Simulation summary

wurtzite InN (space group P6_3mc, #186), +1.8% shear strain between [1-100] and [11-20]; PBEsol on HSE06 bands with spin–orbit coupling; electron mobility averaged over all directions at 300 K 5586 cm2/V·s; vs experiment: unstrained InN (P63mc): electron mobility = 3100 cm²/(V s) (300 K, Hall mobility, relatively pure samples)
ordered Cs0.5Rb0.5MgAs (space group P4mm, #99); PBEsol on HSE06 bands with spin–orbit coupling; electron mobility averaged over all directions at 300 K 343.3 cm2/V·s; basal-plane electron mobility at 300 K 372.6 cm2/V·s; μ_n (∥ c, T = 300 K) 284.5 cm2/V·s; isotropically averaged hole mobility (T = 300 K) 28.62 cm2/V·s; hole mobility in the ab plane at 300 K 39.08 cm2/V·s; mobility of holes in the c direction at 300 K 7.701 cm2/V·s
ordered Mg0.5Zn0.5S (space group R3m, #160); PBEsol on HSE06 bands with spin–orbit coupling; electron mobility averaged over all directions at 300 K 313.9 cm2/V·s; basal-plane electron mobility at 300 K 325.9 cm2/V·s; μ_n (∥ c, T = 300 K) 290.1 cm2/V·s; isotropically averaged hole mobility (T = 300 K) 20.84 cm2/V·s; hole mobility in the ab plane at 300 K 26.93 cm2/V·s; mobility of holes in the c direction at 300 K 8.680 cm2/V·s
KInO2 (space group R3m, #160); PBEsol on HSE06 bands with spin–orbit coupling; electron mobility averaged over all directions at 300 K 148.3 cm2/V·s; basal-plane electron mobility at 300 K 164.3 cm2/V·s; μ_n (∥ c, T = 300 K) 116.5 cm2/V·s
Si3Ge2Sn (space group I-4m2, #119), +2.4% uniaxial strain along [001]; PBEsol on HSE06 bands with spin–orbit coupling (remark: doubtful); electron mobility averaged over all directions at 300 K 668.9 cm2/V·s; μ_n (∥ stress, 300 K) 918.6 cm2/V·s; average electron mobility perpendicular to the stress at 300 K 544.1 cm2/V·s; isotropically averaged hole mobility (T = 300 K) 4537 cm2/V·s; longitudinal hole mobility μ_h (along the stress, T = 300 K) 4345 cm2/V·s; average μ_h normal to the stress axis at 300 K 4634 cm2/V·s
gray Se, +1.12% shear strain between [0001] and [1-100]; PBEsol on HSE06 bands with spin–orbit coupling; electron mobility averaged over all directions at 300 K 302.3 cm2/V·s; vs experiment: unstrained Se (P3121): electron mobility = 2 cm²/(V s) (293 K)
ordered Ga0.5Al0.5BN2 (space group Pm, #6), +3% biaxial strain in the (010) plane; PBEsol on HSE06 bands with spin–orbit coupling; electron mobility averaged over all directions at 300 K 38.64 cm2/V·s; mean μ_e in the strained plane at 300 K 46.61 cm2/V·s; 300 K electron mobility, perpendicular to the plane of strain 22.70 cm2/V·s; isotropically averaged hole mobility (T = 300 K) 103.3 cm2/V·s; μ_h (strain-plane average, 300 K) 33.26 cm2/V·s; hole mobility μ_h normal to the plane of strain at 300 K 243.4 cm2/V·s
ordered Sr0.5Ba0.5Se0.5Te0.5 (space group R3m, #160); PBEsol on HSE06 bands with spin–orbit coupling; electron mobility averaged over all directions at 300 K 48.72 cm2/V·s; basal-plane electron mobility at 300 K 48.90 cm2/V·s; μ_n (∥ c, T = 300 K) 48.35 cm2/V·s
K2LiAs (space group R3m, #160); PBEsol on HSE06 bands with spin–orbit coupling; electron mobility averaged over all directions at 300 K 254.8 cm2/V·s; basal-plane electron mobility at 300 K 258.3 cm2/V·s; μ_n (∥ c, T = 300 K) 247.9 cm2/V·s; isotropically averaged hole mobility (T = 300 K) 10.11 cm2/V·s; hole mobility in the ab plane at 300 K 14.83 cm2/V·s; mobility of holes in the c direction at 300 K 0.677 cm2/V·s
ordered GaP0.75As0.25 (space group P-43m, #215); PBEsol on HSE06 bands with spin–orbit coupling; electron mobility averaged over all directions at 300 K 481.1 cm2/V·s; isotropically averaged hole mobility (T = 300 K) 308.9 cm2/V·s; vs experiment: GaP0.75As0.25 (alloy, F-43m): electron mobility = 90 cm²/(V s) (single crystal, 2.1e+18 carriers per cm³, 300 K, Te doped)
ordered AlP0.5Sb0.5 (space group R3m, #160), at 4 GPa; PBEsol on HSE06 bands with spin–orbit coupling; electron mobility averaged over all directions at 300 K 410.2 cm2/V·s; basal-plane electron mobility at 300 K 426.9 cm2/V·s; μ_n (∥ c, T = 300 K) 377.0 cm2/V·s
ScInGaN3 (space group P3m1), +1.5% uniaxial strain along [0001]; PBEsol on HSE06 bands with spin–orbit coupling; electron mobility averaged over all directions at 300 K 288.8 cm2/V·s; μ_n (∥ stress, 300 K) 319.1 cm2/V·s; average electron mobility perpendicular to the stress at 300 K 273.6 cm2/V·s; isotropically averaged hole mobility (T = 300 K) 61.80 cm2/V·s; longitudinal hole mobility μ_h (along the stress, T = 300 K) 32.04 cm2/V·s; average μ_h normal to the stress axis at 300 K 76.69 cm2/V·s
chalcopyrite-type ZnSiP2; PBEsol on HSE06 bands with spin–orbit coupling; electron mobility averaged over all directions at 300 K 605.1 cm2/V·s; basal-plane electron mobility at 300 K 770.7 cm2/V·s; μ_n (∥ c, T = 300 K) 273.8 cm2/V·s; mean μ_e in the strained plane at 300 K 522.3 cm2/V·s; 300 K electron mobility, perpendicular to the plane of strain 770.7 cm2/V·s; vs experiment: electron mobility = 100 cm²/(V s) (n-type, 1e17-1e18 cm-3), electron mobility = 100 cm²/(V s) (chalcopyrite)
CsBeP (space group P-6m2); PBEsol on HSE06 bands with spin–orbit coupling; electron mobility averaged over all directions at 300 K 114.7 cm2/V·s; basal-plane electron mobility at 300 K 127.5 cm2/V·s; μ_n (∥ c, T = 300 K) 89.23 cm2/V·s; isotropically averaged hole mobility (T = 300 K) 24.66 cm2/V·s; hole mobility in the ab plane at 300 K 36.39 cm2/V·s; mobility of holes in the c direction at 300 K 1.191 cm2/V·s
ordered Sc0.25Al0.75N (space group Amm2, #38); PBEsol on HSE06 bands with spin–orbit coupling; electron mobility averaged over all directions at 300 K 371.0 cm2/V·s
ordered In0.5Al0.5P (space group P3m1, #156); PBEsol on HSE06 bands with spin–orbit coupling; electron mobility averaged over all directions at 300 K 165.5 cm2/V·s; basal-plane electron mobility at 300 K 165.9 cm2/V·s; μ_n (∥ c, T = 300 K) 164.6 cm2/V·s; μ_n (∥ stress, 300 K) 164.6 cm2/V·s; average electron mobility perpendicular to the stress at 300 K 165.9 cm2/V·s; isotropically averaged hole mobility (T = 300 K) 148.3 cm2/V·s; vs experiment: In0.5Al0.5P (alloy, F-43m): electron mobility = 400 cm²/(V s) (1e+17 carriers per cm³, 300 K, n-type, Se-doped)
Zn2AlPN4 (space group I-4, #82); PBEsol on HSE06 bands with spin–orbit coupling; electron mobility averaged over all directions at 300 K 301.9 cm2/V·s; basal-plane electron mobility at 300 K 324.3 cm2/V·s; μ_n (∥ c, T = 300 K) 257.3 cm2/V·s
MgZn2O3 (space group I4/mmm, #139), +2.25% biaxial strain in the (001) plane; PBEsol on HSE06 bands with spin–orbit coupling; electron mobility averaged over all directions at 300 K 250.2 cm2/V·s; mean μ_e in the strained plane at 300 K 250.2 cm2/V·s; 300 K electron mobility, perpendicular to the plane of strain 250.1 cm2/V·s
Ba2AgP (space group R3m, #160); PBEsol on HSE06 bands with spin–orbit coupling; electron mobility averaged over all directions at 300 K 111.4 cm2/V·s; basal-plane electron mobility at 300 K 121.7 cm2/V·s; μ_n (∥ c, T = 300 K) 90.85 cm2/V·s
Sr2SbH (space group P4/nmm, #129); PBEsol on HSE06 bands with spin–orbit coupling; electron mobility averaged over all directions at 300 K 67.02 cm2/V·s; basal-plane electron mobility at 300 K 59.03 cm2/V·s; μ_n (∥ c, T = 300 K) 82.99 cm2/V·s; isotropically averaged hole mobility (T = 300 K) 43.36 cm2/V·s; hole mobility in the ab plane at 300 K 46.77 cm2/V·s; mobility of holes in the c direction at 300 K 36.53 cm2/V·s
SnHfO3 (space group R3m, #160); PBEsol on HSE06 bands with spin–orbit coupling; electron mobility averaged over all directions at 300 K 98.55 cm2/V·s; basal-plane electron mobility at 300 K 97.34 cm2/V·s; μ_n (∥ c, T = 300 K) 101.0 cm2/V·s
TeS2 (space group C2, #5), +2.4% biaxial strain in the (100) plane; PBEsol on HSE06 bands with spin–orbit coupling; electron mobility averaged over all directions at 300 K 119.9 cm2/V·s; mean μ_e in the strained plane at 300 K 132.9 cm2/V·s; 300 K electron mobility, perpendicular to the plane of strain 93.86 cm2/V·s; isotropically averaged hole mobility (T = 300 K) 59.39 cm2/V·s; μ_h (strain-plane average, 300 K) 74.55 cm2/V·s; hole mobility μ_h normal to the plane of strain at 300 K 29.07 cm2/V·s
GaAl2N3 (space group I4/mmm, #139), -1.6% biaxial strain in the (001) plane; PBEsol on HSE06 bands with spin–orbit coupling; electron mobility averaged over all directions at 300 K 252.5 cm2/V·s; mean μ_e in the strained plane at 300 K 284.2 cm2/V·s; 300 K electron mobility, perpendicular to the plane of strain 189.1 cm2/V·s
BeGeN2 (space group I-42d, #122); PBEsol on HSE06 bands with spin–orbit coupling; electron mobility averaged over all directions at 300 K 608.7 cm2/V·s; basal-plane electron mobility at 300 K 556.3 cm2/V·s; μ_n (∥ c, T = 300 K) 713.6 cm2/V·s; mean μ_e in the strained plane at 300 K 556.3 cm2/V·s; 300 K electron mobility, perpendicular to the plane of strain 713.6 cm2/V·s; isotropically averaged hole mobility (T = 300 K) 119.5 cm2/V·s